First-principles data

- MgInNpCl6 in P-31c: r2SCAN+rVV10 shifted to the HSE06 gap refractive index perpendicular to the c axis at 589 nm 1.80, n_c(589 nm) 1.77
- cesium thallium zirconium bromide CsTl2ZrBr8 in P2/m: r2SCAN+rVV10 unscreened Drude plasma energy 2.01 eV, minimum principal-axis bare plasma energy ħω_p,min 0.01 eV, lowest plasmon frequency 1.62 eV, onset of interband transitions 2.95 eV, optical transparency window width ΔE above the plasmon 1.34 eV, solar-weighted absorptance of an optically thick sample 77 %
- Ba2CN2ICl in Cm: r2SCAN+rVV10 formation energy from the elements -1.64 eV/atom
- KMnVTe3 in P21/m: r2SCAN+rVV10 K-site V_zz -0.33 ×10²¹ V/m², K-site field-gradient asymmetry parameter 0.04, size of the K NMR quadrupolar coupling C_Q 0.481 MHz, max. NQR freq. (K) 0.241 MHz, Mn-site V_zz -1.96 ×10²¹ V/m², Mn-site field-gradient asymmetry parameter 0.14